We ran r²SCAN on Fe2Co3Ga (space group P-3m1) and found that its ⟨ε2^inter⟩ (λ = 800–2500 nm) is 16.9, its mean absorption cross section per unit volume of a small sphere in water at wavelengths from 700 to 1350 nm is 5.6 μm² per μm³ and its mean absorption cross section per unit volume of a small sphere in water at wavelengths from 400 to 700 nm is 13.0 μm² per μm³.

We ran HSE on InLaO4Sr (space group Pca21, orthorhombic) and found that its calculated band gap is 4.34 eV.

We ran r²SCAN on Sr2CaSn2N2 (space group P21/m) and found that its λep⟨(ħω)²⟩ with the r²SCAN functional is 127 meV² and its r2SCAN logarithmically averaged phonon energy ħω_log is 10.4 meV.

When AlSeSi (space group R-3m, rhombohedral) is calculated with r2SCAN+D4, the total magnetic moment per atom is 0.00 μB/atom.

We ran r²SCAN on O10Sn3Ti2 (space group Cmm2, orthorhombic) and found that its V/N is 11.4 A^3/atom.

We ran r²SCAN on MgO4Te (space group Pbcn, orthorhombic) and found that its calculated Eg (direct) is 2.82 eV.

When BaGa2As2 (space group P21/c) is calculated with r2SCAN+rVV10, the total magnetic moment per atom is 0.00 μB/atom.

When Sc2Si2Zn (space group C2/m, monoclinic) is calculated with r2SCAN, with independent particles, the extinction coefficient k of the film at 193 nm is 2.48 and the film RI at 193 nm is 1.45.

When Fe5Mn3 (space group Cmmm, orthorhombic) is calculated with r²SCAN, the bulk modulus B0 is 121 GPa.

When the Al3Sc7(100) surface (space group Immm, orthorhombic) is calculated with GGA-PBEsol, the work function is 3.65 eV.

We ran HSE on LaIn3S6 (space group P21/m) and found that its calculated band gap is 2.00 eV.

When V2SiO5 (space group P-1) (temperature: 300) is calculated with Boltzmann equation in r2SCAN, the mean relative phonon linewidth at 300 K (r2SCAN) is 0.9 % and the relative coherence contribution to the lattice thermal conductivity at 300 K (BTE, r2SCAN) is 3.85 %.